{"formula": "Ba2GaGeN", "sg": "No. 11", "case": "O_N, under the most favorable growth conditions for the defect", "xc": "r2SCAN+rVV10 with HSE06 band edges", "remark": "further charges may be stable", "formation energy at the VBM for charge state +1 [eV]": 0.10, "formation energy at the VBM for charge state 0 [eV]": 0.47}
{"formula": "LaSeF", "sg": "P63/mmc", "case": "Cl on Se's site, in the growth that favours it most", "xc": "r2SCAN with HSE06 band edges", "remark": "further charges may be stable", "formation energy at the VBM for charge state 0 [eV]": 0.26}
{"formula": "BeZnSi2As4", "sg": "No. 82", "case": "Mn_Zn, under the most favorable growth conditions for the defect", "xc": "r2SCAN with HSE06 band edges", "remark": "further charges may be stable", "formation energy at the VBM for charge state +2 [eV]": 0.91, "formation energy at the VBM for charge state +1 [eV]": 0.48, "formation energy at the VBM for charge state 0 [eV]": 0.39}
{"formula": "Li5ReO6", "sg": "No. 12", "case": "Mo_Re, under the most favorable growth conditions for the defect", "xc": "r2SCAN with HSE06 band edges", "formation energy at the VBM for charge state -1 [eV]": 2.59}
{"formula": "BaLa2In2O7", "sg": "P42/mnm", "case": "La on Ba's site, in the growth that favours it most", "xc": "r2SCAN with HSE06 band edges", "formation energy at the VBM for charge state +1 [eV]": -1.90, "formation energy at the VBM for charge state 0 [eV]": 2.17}
{"formula": "scandium tellurate (Sc2TeO6)", "sg": "No. 136", "case": "Cl_O, 4f site at (0.29, 0.29, 0), at the chemical potential limit giving the lowest defect formation energy", "xc": "r2SCAN with HSE06 band edges", "remark": "further charges may be stable", "formation energy at the VBM for charge state +1 [eV]": 0.71}
{"formula": "ZnBeGe2N4", "sg": "I-4", "case": "Gd on Zn's site, in equilibrium with the phases into which the crystal would decompose", "xc": "r2SCAN with HSE06 band edges", "formation energy at the VBM for charge state +1 [eV]": 0.83, "formation energy at the VBM for charge state 0 [eV]": 4.62}
{"formula": "Ba2HfTiO6", "sg": "P4mm", "case": "Nb on Ti's site, in the growth that favours it most", "xc": "r2SCAN with HSE06 band edges", "remark": "further charges may be stable", "formation energy at the VBM for charge state +1 [eV]": -3.21, "formation energy at the VBM for charge state 0 [eV]": 0.40}
{"formula": "Ti3O3N2", "sg": "Cm", "case": "Cl on O's site, site 2a at 0.91 0 0.56, in equilibrium with the phases into which the crystal would decompose", "xc": "r2SCAN with HSE06 band edges", "remark": "further charges may be stable", "formation energy at the VBM for charge state +1 [eV]": -0.49}
{"formula": "CdSnF6", "sg": "No. 148", "case": "Sn_Cd, under the most favorable growth conditions for the defect", "xc": "r2SCAN with HSE06 band edges", "remark": "further charges may be stable", "formation energy at the VBM for charge state 0 [eV]": 0.28}
{"formula": "HfZr3O8", "sg": "I-42m", "case": "Hf on Zr's site, site 4d at 0 0.5 0.25, in the growth that favours it most", "xc": "r2SCAN with HSE06 band edges", "formation energy at the VBM for charge state +2 [eV]": -2.44, "formation energy at the VBM for charge state +1 [eV]": -0.70, "formation energy at the VBM for charge state 0 [eV]": 0.06}
{"formula": "Sr3Al2As4", "sg": "C2/c", "case": "interstitial As, in the growth that favours it most", "xc": "r2SCAN+rVV10 with HSE06 band edges", "formation energy at the VBM for charge state 0 [eV]": 1.17, "formation energy at the VBM for charge state -1 [eV]": 1.91}
{"formula": "Sr6ZrO8", "sg": "Fm-3m", "case": "interstitial O, in the growth that favours it most", "xc": "r2SCAN with HSE06 band edges", "formation energy at the VBM for charge state +1 [eV]": 0.47}
{"formula": "sulvanite copper niobium sulfide", "sg": "No. 215", "case": "Mn_Nb, under the most favorable growth conditions for the defect", "xc": "r2SCAN with HSE06 band edges", "remark": "further charges may be stable", "formation energy at the VBM for charge state 0 [eV]": 0.34, "formation energy at the VBM for charge state -1 [eV]": 2.10, "formation energy at the VBM for charge state -2 [eV]": 4.60, "formation energy at the VBM for charge state -3 [eV]": 7.70}
{"formula": "K2Zn(H2P2O7)2·2H2O", "sg": "No. 2", "case": "Mn_Zn, under the most favorable growth conditions for the defect", "xc": "r2SCAN with HSE06 band edges", "formation energy at the VBM for charge state 0 [eV]": 0.18}
{"formula": "Rb2(OH)Br", "sg": "No. 11", "case": "Ba_Rb, at (0.22, 0.25, 0.96), Wyckoff 2e, for the growth condition that minimizes the defect's E_f", "xc": "r2SCAN+rVV10 with HSE06 band edges", "remark": "further charges may be stable", "formation energy at the VBM for charge state +1 [eV]": -2.90, "formation energy at the VBM for charge state 0 [eV]": 1.97}